- monoclinic Fe3Au8 (C2/m): r²SCAN average of the 12 shortest interatomic distances from the Au site 2.852 angstrom